HfB2 on AlGaN2 (0001) was studied in r2SCAN meta-GGA, where its interfacial energy equals 0.09 J m-2. Within r2SCAN meta-GGA, Ir on AlGaN2 (10-10) is found to have an interfacial energy of 2.74 J m-2. Cr on AlGaN2(000-1) was studied in r2SCAN meta-GGA, where its interfacial energy equals 1.64 J m-2. Within r2SCAN meta-GGA, NbAu2 on GaN (000-1) is found to have an interfacial energy of 1.47 J m-2.